First-principles data

Compound	Space group	System	lab value	Functional	Remark	Result
Si2SeO3	C2	-	-	LDA	-	electron effective mass 0.65 electron masses
ZnLu2C	P63/mmc	-	-	PET-OMat-S (machine-learned potential)	-	lowest optical phonon at the zone centre (negative if imaginary) 24.96 cm⁻¹
ZnCd3S3Se	R3m	-	-	PBEsol	-	lowest optical phonon at the zone centre (negative if imaginary) 49.11 cm⁻¹
1T-MnSe2	P-3m1	-	MnSe2 (cubic, Pa-3): ordered moment = 5 μB (for Mn, 4.2 K)	rVV10	-	density of states within about 0.4 eV of the Fermi level 0.570 states/eV per atom; spin polarisation near the Fermi level -21.02 %; largest spin moment on one atom 2.969 μB
GaAlIn4P2As4	Cm	-	-	SevenNet-l3i5+D3(BJ) (machine-learned potential)	-	formation energy -0.23 eV per atom
Sn3CdTeSSe2	Amm2	in the unit cell of CdZn3TeSSe2	-	r²SCAN	-	mean distance to the nearest neighbour 2.589 Å; mean distance from the Sn site to its 4 nearest neighbours 2.677 Å
CuPt2	C2/c	-	-	EAM (force field)	-	volume 13.6 Å³ per atom
PdTa	P4/mmm	-	-	r²SCAN	-	lattice constant a 2.795 Å; lattice constant c 4.107 Å; density 14.87 g/cm³; mean distance to the nearest neighbour 2.795 Å; mean distance from Ta to its 12 nearest neighbours 2.832 Å
ZnCuBa2Ge2	P-6m2	-	-	PBEsol	-	elastic constant C33 77.88 GPa; elastic constant C44 26.99 GPa; Drude plasma energy (mean over directions) 3.180 eV; Drude plasma energy (in the basal plane) 3.870 eV; resistivity times mean free path, ρλ (mean over directions) 27.64 10⁻¹⁶ Ω m²; resistivity times mean free path, ρλ (in the basal plane) 19.00 10⁻¹⁶ Ω m²
Cd3BeS3Se	P3m1	at a pressure of 1 GPa	-	PBEsol	without LO-TO splitting	highest zone-center phonon 536 cm⁻¹
Na2GeTeO6	R-3	-	-	MACE-MPA-0 (machine-learned potential)	without LO-TO splitting	highest zone-center phonon 719 cm⁻¹
Co2Nb	Immm	-	-	PBEsol+DMFT	-	largest lasting moment of a d shell in the paramagnet 0.440 μB; largest instantaneous moment of a d shell 1.730 μB; mass enhancement of the quasiparticles 1.712